GGA-PBE run on 3R-MoS2 [No. 160], ε_biax = +0.5% in the (0001) plane finished: electron effective mass m* = 0.64 m₀ [observed: MoS2 (P63/mmc): electron mass 0.85 m_e (approximate, electron-doped surface layer, density of order 1e13 cm-2, ARPES)]
WC run on HfMoP2 [No. 44], -3.6% uniaxial strain parallel to [100] (remark: doubtful: it includes the strain energy of another functional's geometry) finished: E_strain = 7.867 meV atom⁻¹
GGA-PBE run on ZrNbCN [No. 99], ε_biax = -3% in the (001) plane (remark: doubtful) finished: E_strain = 47.21 meV atom⁻¹
SevenNet-0 (machine-learned potential) run on ZrNbO4 [P21] finished: shear modulus (VRH average) = 59.49 GPa, Hill Young's modulus EH = 156.9 GPa, Poisson's ratio (Voigt–Reuss–Hill average) = 0.319, polycrystalline longitudinal sound velocity = 6.175 km/s, transverse acoustic velocity vT in polycrystalline form = 3.187 km/s, θD from the mean sound velocity = 467.6 K
GGA-PBEsol run on Sn2Si3 [No. 44], (100)-plane biaxial strain: +1%, cell clamped out of plane finished: DOS within ~0.2 eV of EF = 0.061 states/eV per atom, E_strain = 2.547 meV atom⁻¹, mean in-plane stress (negative in compression) = 1.571 GPa
HSE06@PBE run on HfZr3O8 [No. 38], ε_biax = +1% in the (010) plane finished: calculated band gap = 6.2 eV
HSE06@PBE run on HfSi2O6 [No. 21] finished: calculated band gap = 6.6 eV
LDA (VWN) run on In2Te3 [No. 156] finished: DOS within ~0.2 eV of EF = 0.380 states/eV per atom
GGA-PBEsol run on WTiSSe3 [No. 156], ε_biax = -4.5% in the (0001) plane finished: DOS within ~0.2 eV of EF = 0.308 states/eV per atom
rev-vdW-DF2 run on WV2ReS8 [Pmm2] finished: V/N = 17 Å³ per atom
GGA-PBE run on NiZrF6 [No. 225] finished: bulk modulus = 83 GPa
PBE+D3(BJ) run on NaAuF4 [No. 140] (remark: doubtful) finished: directionally averaged hole effective mass (harmonic mean) = 2.269 m₀
LDA run on fluorite-type CoSi2, ε_biax = -1.6% in the (110) plane finished: calculated band gap = 0.0 eV
GGA-PBE run on CaMnCo10 [No. 191] finished: V/N = 13 Å³ per atom
PET-OMat-S (machine-learned potential) run on Cd3Mg4S4Se3 [R3m], +2.4% biaxial strain in the (11-20) plane, other dimensions held finished: E_strain = 10.12 meV atom⁻¹, mean in-plane stress (negative in compression) = 2.475 GPa
WC run on RuIr2NbO8 [Imm2] finished: DOS within ~0.4 eV of EF = 0.413 states/eV per atom